When WPt2 (Immm) is calculated with DFT-PBEsol, the net moment is 0.00 μB/atom. When Nb16Ca6TlRbO32 (P1) is calculated with DFT-PBEsol, the net moment is 0.00 μB/atom. We ran DFT-r2SCAN on Mg32TeSe25S6 (P3m1) and found that its net moment is 0.00 μB/atom. We ran DFT-r2SCAN on Al39AsP40 (Cm) and found that its net moment is 0.00 μB/atom. When iron tellurate (P42/mnm) is calculated with DFT-r2SCAN, the net moment is 0.00 μB/atom. When Mo3NH3 (P-3m1) is calculated with DFT-r2SCAN, the net moment is 0.00 μB/atom. When Be4ThN4 (beryllium thorium nitride) (I4/m) is calculated with DFT-r2SCAN, the net moment is 0.00 μB/atom. When V11S16 (vanadium sulfide) (P-1) is calculated with DFT-r2SCAN, the net moment is 0.34 μB/atom. We ran DFT-r2SCAN on Hf3Sc2KB8O2 (P-3m1) and found that its net moment is 0.00 μB/atom. We ran rev-vdW-DF2 on GaSe (P-6m2) and found that its net moment is 0.00 μB/atom. When SnZn2SiAs4 (I-42m) is calculated with r²SCAN+rVV10, the net moment is 0.00 μB/atom. When the Sc-Ta-W-Re compound Sc2TaW5Re (I4mm) is calculated with DFT-r2SCAN, the net moment is 0.00 μB/atom. When Lu2Mg2NiCuBi4 (R3m) is calculated with HSE06+D3, the net moment is 0.00 μB/atom. We ran DFT-r2SCAN on BeCo47Si23B (Pm) and found that its net moment is 0.49 μB/atom. When Au2ScInO4 (gold scandium indium oxide) (R-3m) is calculated with r²SCAN+rVV10, the net moment is 0.00 μB/atom. We ran r²SCANh on W7PaYCa23O48 (P-1) and found that its net moment is 0.00 μB/atom. When Mg3CdTe4 (magnesium cadmium telluride) (I-42m) is calculated with HSE06+D3, the net moment is 0.00 μB/atom. We ran DFT-HSE06 on Ga2ZrSe4 (gallium zirconium selenide) (P63/mmc) and found that its net moment is 0.00 μB/atom. When hafnium monosilicide (Cmcm) is calculated with DFT-PBEsol, the net moment is 0.00 μB/atom. When Sc3Bi2N2 (scandium bismuth nitride) (R-3m) is calculated with DFT-r2SCAN, the net moment is 0.00 μB/atom. We ran DFT-r2SCAN on HfBeGe (hafnium beryllium germanide) (P63/mmc) and found that its net moment is 0.00 μB/atom. We ran DFT-r2SCAN on Li2SrOsSi (lithium strontium osmium silicide) (P4/nmm) and found that its net moment is 0.00 μB/atom. When LiSbSeS (Cc) is calculated with r²SCAN+rVV10, the net moment is 0.00 μB/atom. When Al3O3(PO4) (C2) is calculated with DFT-r2SCAN, the net moment is 0.00 μB/atom. We ran DFT-r2SCAN on ZnH2O (P3m1) and found that its net moment is 0.00 μB/atom. We ran DFT-HSE06 on zinc aluminum telluride (P-421m) and found that its net moment is 0.00 μB/atom. We ran DFT-r2SCAN on Cu3Sc4O8 (copper scandium oxide) (R-3m) (remark: the magnetic order is undecided) and found that its net moment is 0.07 μB/atom. We ran r²SCAN+rVV10 on the Ca-Mg-Ga compound CaMgGa2 (I-42d) and found that its net moment is 0.00 μB/atom. When indium antimonate (P21/c) is calculated with DFT-r2SCAN, the net moment is 0.00 μB/atom. We ran DFT-r2SCAN on the U-Pt-Cd compound UPt5Cd2 (P4/mmm) and found that its net moment is 0.00 μB/atom. When Ca2PbZrO6 (calcium lead zirconium oxide) (P21/c) is calculated with DFT-r2SCAN, the net moment is 0.00 μB/atom. When ZnGe2I6 (Fdd2) is calculated with r²SCAN+rVV10, the net moment is 0.00 μB/atom.